We ran DFT-HSE06 on Ga$_7$P$_2$Bi$_2$Sb$_3$ (#160) and found that its volume is 27 Å³ per atom.
When Cd$_2$HgS$_2$Te (#44) (+1.5% biaxial strain in the (010) plane) is calculated with DFT (LDA), the volume is 28 Å³ per atom.
When Hf$_2$AuC (#160) is calculated with DFT-HSE06, the volume is 16 Å³ per atom.
When Ta$_2$WMoSe$_8$ (#156) is calculated with optB88-vdW, the volume is 22 Å³ per atom.